Relaxed structures from a DFT study of interstitial O near the interface of HfO2/SiO2 on Si(110)

They can include metastable forms and reference structures, such as a clean host or a free molecule. Learned potentials proposed many of the starting structures, and made any amorphous part.

A periodic cell (H8Hf68O261Si244, charge -1, net moment 1 μB), relaxed in HSE06:
581
Lattice="10.8885 11.549 0 -10.8885 11.549 0 -0.6497 0.8591 35.8661" pbc="T T T"
Si 2.4 5.853 0.179
Si 2.552 9.852 0.239
Si 2.395 17.41 0.181
Si -2.862 5.991 0.32
Si 1.173 7.905 0.327
Si -4.165 7.97 0.271
Si 6.709 7.974 0.267
Si -8.348 9.863 0.253
Si -2.977 10.036 0.334
Si 7.896 10.04 0.341
Si -2.871 17.547 0.288
Si 1.167 19.462 0.331
Si -4.123 15.506 0.359
Si 6.765 15.512 0.383
Si 1.113 3.941 0.55
Si -4.382 11.924 0.534
Si 6.494 11.936 0.522
Si -2.776 13.594 0.516
Si 8.108 13.597 0.531
Si -8.299 13.683 0.478
Si 2.59 13.689 0.469
Si 1.11 15.494 0.547
Si -9.657 11.775 0.569
Si 1.244 11.77 0.554
Si 3.926 5.961 2.087
Si 3.925 17.514 2.088
Si -5.58 7.907 2.188
Si 5.304 7.907 2.189
Si -7 9.797 2.226
Si 3.884 9.796 2.225
Si -1.547 5.979 2.303
Si -0.163 7.916 2.294
Si -1.552 9.854 2.267
Si -5.535 15.616 2.279
Si 5.346 15.616 2.291
Si -1.554 17.527 2.281
Si -0.173 19.466 2.293
Si -1.566 21.403 2.273
Si -1.449 2.097 2.432
Si -5.705 11.751 2.408
Si 5.175 11.754 2.4
Si -1.442 13.642 2.418
Si -6.953 13.724 2.384
Si 3.927 13.726 2.384
Si -0.125 0.168 2.458
Si -0.191 4.054 2.456
Si -0.109 11.716 2.45
Si -0.194 15.605 2.451
Si 2.592 5.985 4.116
Si 2.589 17.538 4.117
Si -2.883 5.996 4.226
Si -4.27 7.894 4.165
Si 1.191 7.89 4.216
Si 6.615 7.892 4.165
Si -8.321 9.792 4.2
Si -2.891 9.808 4.207
Si 2.569 9.793 4.202
Si 7.99 9.809 4.213
Si -4.246 11.733 4.245
Si 6.636 11.734 4.241
Si -4.227 15.618 4.228
Si 6.657 15.621 4.237
Si -2.883 17.544 4.213
Si 1.186 19.441 4.214
Si 1.209 4.087 4.312
Si -9.641 11.732 4.308
Si 1.248 11.732 4.31
Si -8.346 13.704 4.27
Si -2.901 13.666 4.254
Si 2.539 13.706 4.272
Si 7.98 13.668 4.264
Si 1.206 15.639 4.309
Si -1.53 5.987 6.148
Si 3.914 5.976 6.094
Si -5.61 7.891 6.098
Si 5.278 7.889 6.099
Si -6.955 9.813 6.127
Si -1.53 9.809 6.141
Si 3.935 9.812 6.129
Si -5.609 11.747 6.147
Si 5.277 11.748 6.146
Si -5.603 15.609 6.133
Si 5.282 15.612 6.14
Si -1.531 17.536 6.14
Si 3.912 17.528 6.095
Si -1.533 21.359 6.144
Si -1.524 2.128 6.18
Si -0.168 4.066 6.221
Si -0.15 7.892 6.153
Si -0.17 11.74 6.16
Si 10.718 11.741 6.161
Si -6.955 13.683 6.156
Si -1.523 13.677 6.175
Si 3.932 13.685 6.157
Si -0.168 15.616 6.219
Si -0.152 19.443 6.152
Si -2.903 5.984 8.046
Si -4.282 7.889 8.03
Si 6.607 7.889 8.029
Si -9.665 11.744 8.028
Si 1.224 11.744 8.027
Si -2.903 17.532 8.041
Si 1.207 4.05 8.139
Si 2.576 5.964 8.062
Si 1.228 7.903 8.061
Si -8.307 9.824 8.063
Si -2.916 9.808 8.059
Si 2.582 9.823 8.064
Si 7.971 9.809 8.061
Si -4.258 11.752 8.063
Si 6.629 11.753 8.063
Si -8.317 13.68 8.071
Si -2.89 13.679 8.102
Si 2.57 13.681 8.072
Si 7.997 13.679 8.107
Si -4.253 15.6 8.059
Si 1.207 15.6 8.139
Si 6.634 15.601 8.064
Si 2.576 17.515 8.064
Si 1.227 19.454 8.06
Si -1.476 5.998 9.905
Si 5.243 7.886 9.95
Si -0.193 11.728 9.863
Si -1.476 17.547 9.9
Si -0.195 23.277 9.865
Si -1.488 2.123 10.014
Si 3.911 5.932 10.027
Si -5.646 7.887 9.95
Si -0.14 7.918 9.965
Si -6.983 9.827 10.028
Si -1.539 9.816 9.968
Si 3.906 9.826 10.029
Si -5.625 11.752 9.973
Si 5.263 11.753 9.973
Si -6.999 13.685 10.019
Si -1.486 13.672 10.009
Si 3.889 13.687 10.02
Si -5.586 15.577 9.998
Si 5.302 15.578 10.004
Si 3.91 17.482 10.03
Si -0.14 19.468 9.965
Si -1.54 21.366 9.971
Si -0.165 4.072 10.068
Si -0.164 15.622 10.067
Si -9.773 11.73 11.75
Si 1.118 11.73 11.747
Si -2.807 6.001 11.79
Si -4.191 7.881 11.775
Si 6.698 7.88 11.775
Si -4.222 11.769 11.844
Si 6.664 11.769 11.846
Si -8.528 13.716 11.842
Si 2.361 13.718 11.845
Si -4.035 15.573 11.791
Si 6.852 15.573 11.797
Si -2.805 17.55 11.786
Si 1.239 7.867 11.874
Si -2.858 9.824 11.928
Si 8.029 9.825 11.932
Si 1.237 19.416 11.874
Si 2.539 5.939 11.979
Si -8.374 9.843 11.964
Si 2.517 9.843 11.966
Si -2.787 13.607 11.969
Si 8.101 13.606 11.976
Si 2.539 17.489 11.984
Si 1.024 4.068 12.121
Si 1.023 15.618 12.123
Si -5.52 15.653 13.511
Si 5.368 15.652 13.519
Si -5.739 11.985 13.593
Si 5.148 11.986 13.597
Si -7.054 13.894 13.581
Si 3.833 13.895 13.587
Si -5.509 8.009 13.676
Si 5.381 8.008 13.675
Si -6.795 9.925 13.737
Si 4.095 9.923 13.741
Si -0.141 11.713 13.691
Si -0.143 23.257 13.696
Si -1.615 5.993 13.791
Si 4.069 6.008 13.786
Si -0.084 7.78 13.78
Si -1.404 9.687 13.831
Si -1.616 17.541 13.79
Si 4.069 17.556 13.793
Si -0.086 19.328 13.78
Si -1.409 21.233 13.837
Si -1.678 1.894 14.108
Si -0.459 3.987 14.136
Si -1.678 13.445 14.1
Si -0.46 15.536 14.138
O -9.668 11.855 14.664
O 1.22 11.872 14.66
H -5.021 12.238 14.842
H 5.871 12.244 14.842
H -2.605 6.202 14.884
H -2.608 17.75 14.88
O -4.54 8.34 14.957
O 6.349 8.332 14.959
O -7.598 14.335 15.105
O 3.29 14.335 15.112
O 0.822 7.792 15.182
O -5.259 15.508 15.176
O 5.629 15.506 15.184
O 0.823 19.339 15.18
O 3.507 5.476 15.271
O -2.148 9.334 15.263
O 3.509 17.024 15.28
O -2.151 20.877 15.27
O -7.035 9.713 15.362
O 3.856 9.704 15.364
O -2.646 13.024 15.39
O 8.242 13.023 15.399
O 0.226 4.228 15.64
O 0.218 15.773 15.647
Si -6.782 15.582 15.828
Si 4.107 15.581 15.837
Si -3.621 9.236 15.932
Si 7.263 9.231 15.936
O -4.041 10.798 16.098
O 6.843 10.795 16.095
Si -9.648 11.524 16.234
Si 1.245 11.534 16.229
O 0.427 10.146 16.349
O 0.424 21.685 16.362
Si 0.913 8.619 16.559
Si -3.267 12.136 16.625
Si 7.618 12.129 16.629
Si 0.918 20.159 16.56
Si -7.451 9.906 16.89
Si 3.436 9.908 16.891
O -8.206 11.341 16.919
O 2.689 11.347 16.909
O -10.398 12.682 17.005
O 0.501 12.687 17.011
Si -0.157 4.495 17.178
O 2.408 8.678 17.173
Si -0.168 16.037 17.185
O 2.415 20.219 17.168
O -1.515 5.372 17.335
O -3.703 8.505 17.35
O -1.528 16.912 17.341
O 7.174 8.507 17.357
O -6.843 15.468 17.411
O 4.046 15.464 17.421
O -4.344 12.974 17.52
O 6.543 12.962 17.532
O -2.097 11.647 17.63
O 8.787 11.633 17.632
O -0.059 8.038 17.677
O -0.048 19.567 17.68
O -0.483 3.155 18.009
O 1.024 5.261 17.971
O -0.491 14.697 18.017
O 1.011 16.799 17.984
O -6.372 9.921 18.092
O 4.51 9.928 18.096
Si 0.47 1.924 18.389
Si 0.473 13.474 18.397
O -3.846 5.898 18.634
O -3.854 17.45 18.638
Si -2.259 5.757 18.696
Si -2.267 17.305 18.702
O -8.962 13.859 18.986
O 1.926 13.867 19
O -1.908 7.331 19.146
Si -4.368 13.362 19.104
Si 6.522 13.353 19.116
O -1.911 18.879 19.142
Hf -4.032 7.947 19.186
Si -0.412 8.006 19.233
Hf -4.041 19.493 19.195
Si -0.411 19.542 19.232
O -3.582 14.727 19.339
O 7.304 14.724 19.34
Hf -7.236 15.273 19.333
Hf 3.657 15.268 19.346
Hf -1.77 11.137 19.494
Hf 9.121 11.122 19.494
O -0.114 1.014 19.629
Si 1.231 5.537 19.576
O -0.108 12.56 19.634
Si 1.22 17.07 19.59
O -6.108 7.923 19.669
O 4.77 7.924 19.664
Si -6.654 9.498 19.656
Si 4.231 9.501 19.659
O -5.876 13.616 19.734
O 2.815 5.565 19.792
O 5.015 13.607 19.752
O 2.805 17.096 19.8
O -3.167 9.63 19.888
O 7.728 9.622 19.894
O 0.579 6.98 19.974
O -0.511 9.446 19.96
O -3.622 12.17 19.961
O 7.277 12.168 19.974
O 0.571 18.516 19.986
O -0.508 20.979 19.966
O -1.901 4.988 20.072
O -8.145 9.819 20.126
O 2.748 9.828 20.143
O -1.91 16.546 20.083
O 0.56 4.361 20.447
O 0.544 15.906 20.473
O -5.879 16.35 20.483
O 5.014 16.36 20.494
Hf -3.901 4.564 20.72
O -5.639 10.144 20.728
O 5.261 10.138 20.723
Hf -3.907 16.111 20.727
O -4.175 6.74 21.009
O -4.195 18.286 21.018
Hf -9.277 13.013 21.058
Hf 1.608 13.009 21.072
O -7.894 14.503 21.106
O 3.001 14.497 21.12
Hf 4.485 6.66 21.427
Hf 4.508 18.219 21.439
O -1.853 11.306 21.526
O 9.043 11.274 21.526
Hf -3.967 10.783 21.614
Hf 6.925 10.775 21.624
O -7.717 12.041 21.797
O 3.168 12.039 21.814
Hf -0.799 4.635 21.907
Hf -0.809 16.238 21.931
O 3.074 7.97 22.012
O -10.166 11.208 21.977
O 0.721 11.205 21.982
Hf -6.301 13.675 21.972
Hf 4.582 13.658 21.992
O 3.099 19.533 22.018
O -1.336 7.481 22.098
Hf -8.407 10.008 22.138
O -4.513 14.638 22.068
O 6.379 14.624 22.057
O -1.36 18.987 22.126
Hf -0.886 9.463 22.241
Hf 2.485 9.998 22.161
Hf -0.904 20.972 22.243
O -2.807 5.042 22.499
O -2.832 16.592 22.513
O -3.085 9.233 22.613
O -5.233 12.033 22.618
O 5.642 12.006 22.63
O -3.096 20.764 22.622
O -1.461 2.873 22.691
O -1.448 14.468 22.724
O 1 2.175 22.794
O 3.396 5.568 22.76
Hf -3.133 7.134 22.814
O 1.009 13.719 22.812
O 3.408 17.145 22.788
Hf -3.176 18.662 22.847
O 0.949 20.332 22.93
O 0.509 5.532 22.962
O 0.947 8.79 22.956
O 0.533 17.107 22.976
O -5.267 7.412 23.102
O 5.591 7.397 23.113
Hf 10.13 12.425 23.222
Hf -0.761 12.464 23.247
Hf 1.76 6.966 23.442
Hf 1.787 18.535 23.45
O -7.127 14.45 23.702
Hf 7.56 14.434 23.748
O 3.75 14.466 23.715
O -7.119 10.027 23.758
O 3.763 10.007 23.782
O 8.201 12.503 23.821
Hf -3.328 14.483 23.79
O -1.078 10.531 23.893
O -2.673 12.544 23.87
O -1.079 22.046 23.894
O -4.904 16.238 24.47
O 5.973 16.23 24.451
Hf -6.865 16.419 24.517
Hf 4.013 16.413 24.536
Hf -6 8.51 24.628
O -4.62 10.149 24.606
O 6.257 10.109 24.632
Hf -5.956 11.69 24.552
Hf 4.942 11.658 24.577
O -2.548 6.688 24.745
Hf 4.868 8.46 24.676
Hf -8.991 13.864 24.719
Hf 1.906 13.872 24.734
O 3.322 7.063 24.796
O -4.853 13.42 24.841
O 6.041 13.406 24.8
O -2.579 18.204 24.771
O 3.341 18.673 24.826
O -10.71 12.73 24.982
O 0.19 12.742 25.011
O 3.116 12.347 25.247
O -7.782 12.355 25.24
O 2.122 4.289 25.252
O 0.677 6.77 25.34
O 2.099 15.85 25.275
O 0.699 18.354 25.349
Hf -2.619 10.534 25.388
Hf 8.249 10.497 25.395
O -2.95 3.504 25.639
O -2.924 15.072 25.651
O -1.244 9.16 25.937
Hf -3.742 5.441 26.009
O -5.017 7.093 25.989
O -5.036 18.661 26.009
O -1.267 20.68 25.951
Hf -1.082 7.298 26.125
Hf -3.789 16.966 26.094
Hf -1.101 18.819 26.107
O -1.98 12.014 26.448
O 8.888 11.998 26.415
O 4.491 9.237 26.622
O -6.361 9.251 26.582
O -5.71 11.798 26.604
O 5.22 11.816 26.631
O 3.971 5.437 26.662
Hf 6.427 13.887 26.742
O 3.906 16.99 26.658
Hf 1.803 5.664 26.798
Hf -4.482 13.766 26.802
Hf 1.766 17.259 26.814
O -9.311 13.592 26.861
O 1.606 13.629 26.88
Hf -11.004 12.075 27.018
O -3.534 9.89 27.064
O 7.346 9.882 27.088
Hf -0.102 12.093 27.055
O 4.406 14.132 27.22
O -2.318 6.126 27.331
O -9.185 10.824 27.348
O -2.305 17.662 27.344
O 1.726 10.867 27.376
Hf -7.673 12.372 27.42
Hf 3.237 12.368 27.41
O -6.455 14.077 27.416
O -4.599 15.654 27.429
O 6.242 15.818 27.412
Hf -6.415 7.383 27.458
O 2.396 7.595 27.473
O 0.146 4.747 27.584
Hf 4.466 7.37 27.567
O 0.157 16.25 27.573
O 2.457 19.12 27.606
Hf 5.702 10.24 27.936
Hf -5.159 10.285 27.927
O -0.181 7.472 28.013
O -0.119 18.966 27.97
O 2.48 4.369 28.296
Hf 1.138 9.035 28.262
Hf 1.109 20.599 28.271
O -0.479 1.784 28.411
O -4.062 12.729 28.449
Hf 4.412 15.773 28.422
O -0.496 10.48 28.488
O 6.841 13.13 28.491
O -0.424 13.346 28.473
Hf -6.401 15.912 28.473
O 2.471 16.138 28.48
O -0.516 22.013 28.469
Hf 1.024 3.031 28.692
Hf 1.047 14.626 28.685
O -5.135 17.6 28.784
O -5.548 8.561 28.925
Hf -1.115 5.689 28.981
O 5.297 8.593 28.993
O -6.662 11.426 29.01
O 4.275 11.477 29.018
Hf -1.124 17.223 28.993
O 4.939 17.652 29.024
O 3.828 6.298 29.307
O -8.383 13.288 29.31
O 2.627 13.413 29.269
O -2.627 4.616 29.726
O 8.037 11.271 29.71
O -2.596 16.107 29.714
Si -1.37 22.196 29.843
Si -1.268 10.623 29.912
O -2.797 11.131 29.902
O 1.843 8.94 30.04
Si -3.588 12.542 29.983
Si 7.316 12.698 29.961
O 0.214 4.334 30.136
O 0.214 15.898 30.145
O 1.749 20.516 30.077
O -6.232 14.835 30.321
O 4.686 14.884 30.325
O -1.599 20.727 30.373
O -1.341 9.147 30.48
O -2.585 13.668 30.527
Hf 5.342 7.18 30.603
Hf -5.476 7.281 30.608
Hf -6.835 12.691 30.568
Hf 4.098 12.723 30.587
O 8.348 13.735 30.615
O -1.159 6.687 30.697
O -1.196 18.283 30.66
O -3.606 7.709 30.915
O -0.35 11.541 30.867
O -4.902 12.409 30.896
O 6.023 12.492 30.897
O -0.463 23.068 30.853
Si -2.709 15.201 31.031
O -3.687 19.174 31.033
Si -2.699 3.734 31.064
Si -2.04 7.912 31.224
Si -2.128 19.469 31.212
O -6.883 8.395 31.372
O 4.042 8.376 31.473
Si 2.453 8.483 31.485
Si 2.414 20.038 31.486
O 0.439 2.319 31.681
Si 0.066 3.902 31.706
O 0.493 13.88 31.686
Si 0.063 15.445 31.708
Si -5.666 15.545 31.718
Si 5.226 15.63 31.713
O -5.939 17.101 31.73
O 4.934 17.191 31.698
O 1.795 7.065 31.922
O -4.078 15.323 31.863
O 6.813 15.429 31.887
O 1.808 18.595 31.912
O -1.486 4.073 32.107
O -7.613 11.793 32.134
O 3.307 11.816 32.141
Si -11.11 12.45 32.131
O -1.501 15.544 32.083
Si -0.161 12.465 32.155
O 1.999 9.541 32.616
O 1.11 4.673 32.667
O 1.081 16.231 32.682
O 2.018 21.054 32.667
O -1.967 8.265 32.805
O -6.453 14.639 32.834
O 4.437 14.72 32.828
O -1.912 19.883 32.768
O -1.571 12.66 32.926
O 9.281 12.657 32.938
Si -8.614 11.025 33.136
Si 2.307 11.03 33.135
O -10.048 11.757 33.115
Si 1.3 6.209 33.178
O 0.891 11.802 33.168
Si 1.288 17.766 33.182
O -0.162 6.626 33.696
O -0.171 18.201 33.688
Si -1.313 7.651 34.117
Si -1.316 19.242 34.093
O 2.282 6.412 34.479
Si -1.921 12.702 34.495
Si 8.965 12.704 34.51
Si -6.529 14.603 34.456
Si 4.365 14.643 34.45
O 2.273 17.973 34.478
O -8.153 10.938 34.704
O 2.774 10.902 34.701
O -2.437 6.842 34.948
H -5.714 8.789 34.945
H 5.156 8.801 34.945
O -2.713 11.336 34.89
O 8.177 11.339 34.912
O -2.746 14.038 34.918
O 8.151 14.043 34.94
O -8.07 14.614 34.944
O 2.825 14.641 34.939
O -2.461 18.437 34.901
O -0.646 8.823 35.018
O -5.852 13.238 35.023
O 5.044 13.271 35.003
O -5.771 15.949 34.969
O 5.122 15.983 34.98
O -0.646 20.391 35.019
O -0.509 1.255 35.244
H -0.484 4.617 35.283
O -0.523 12.807 35.255
H -0.489 16.18 35.28
